formula  symmetry  observed  method  ΔE_f [eV per atom]
orthorhombic CaHfO3  Pnma  formation enthalpy -425.1 kcal/mol (298 K)  PBE  -3.34